Simulation summary

Sn in bcc W at the Σ = 3 symmetric tilt boundary, GB plane (111), rotation axis [1-10], A = 0.70 nm² per solute by PBEsol (remark: only its sign in r2SCAN was checked against measurements) => Rice-Wang change in cleavage work per impurity atom (negative when embrittling), impurity at its minimum-energy site on either cleaved surface -1.93 eV